{"compound": "MoCo4", "space_group": "C2/m", "method": "PBEsol", "density of states within about 0.4 eV of the Fermi level [states/eV per atom]": 1.352, "spin polarisation near the Fermi level [%]": -19.23, "shear modulus (Hill average) [GPa]": 120.4, "Young's modulus (Hill average) [GPa]": 311.1, "largest spin moment on one atom [μB]": 0.945, "Poisson's ratio (Hill average)": 0.292}
{"compound": "YbRu2P2", "space_group": "I4/mmm", "system": "neutral Ru-on-Yb antisite, supercell size: 25 atoms", "method": "MS-B86bl", "density of states within about 0.4 eV of the Fermi level [states/eV per atom]": 0.394}
{"compound": "WRu2Zn", "space_group": "Fm-3m", "system": "neutral Zn-on-W antisite, supercell size: 32 atoms", "method": "HSE12s", "density of states within about 0.4 eV of the Fermi level [states/eV per atom]": 0.280}
{"compound": "TaMo15", "space_group": "Pm-3m", "system": "neutral Ta-on-Mo antisite (site 1 of 4), supercell size: 32 atoms", "method": "vdW-DF3-opt1", "density of states within about 0.4 eV of the Fermi level [states/eV per atom]": 0.584}
{"compound": "La2O", "space_group": "P4/mmm", "system": "C substituting for O, 1 in 8", "method": "BEEF-vdW", "density of states within about 0.4 eV of the Fermi level [states/eV per atom]": 0.950}
{"compound": "hexagonal Pd2Ge", "system": "Pb-for-Pd substitution (11-fold site), 16.7% Pb doping", "method": "HSE06", "density of states within about 0.4 eV of the Fermi level [states/eV per atom]": 0.282}
{"compound": "Hf4TaSSe9", "space_group": "P1", "system": "neutral Se vacancy (site 2 of 9), supercell size: 30 atoms", "method": "r²SCAN", "density of states within about 0.4 eV of the Fermi level [states/eV per atom]": 0.312}
{"compound": "Mn3GeC", "space_group": "Pm-3m", "method": "r²SCAN", "density of states within about 0.4 eV of the Fermi level [states/eV per atom]": 0.503, "spin polarisation near the Fermi level [%]": -46.89, "largest spin moment on one atom [μB]": 3.344}
{"compound": "NbW3Co4Ge4", "space_group": "Pm", "method": "r2SCAN+rVV10", "density of states within about 0.4 eV of the Fermi level [states/eV per atom]": 0.634}
{"compound": "Zr4AlN2", "space_group": "Cmcm", "system": "neutral Zr vacancy (3-fold site), 28-atom cell", "method": "HSEsol", "density of states within about 0.4 eV of the Fermi level [states/eV per atom]": 0.298}
{"compound": "Mg5Rh6Bi", "space_group": "C2/m", "method": "HISS", "density of states within about 0.4 eV of the Fermi level [states/eV per atom]": 0.260}
{"compound": "FeIr2", "space_group": "C2/c", "method": "r2SCAN+rVV10", "density of states within about 0.4 eV of the Fermi level [states/eV per atom]": 0.951, "largest spin moment on one atom [μB]": 3.179}